compound & space group & functional & calculated dE_g/d ln V [eV] & band gap pressure coefficient [meV per GPa] & calculated dE_g^dir/d ln V [eV] \\
\hline
orthorhombic Zr$_{3}$WN$_{6}$ & Cmc2$_{1}$ & DFT (r2SCAN) & 2.46 & -13.3 & 3.09 \\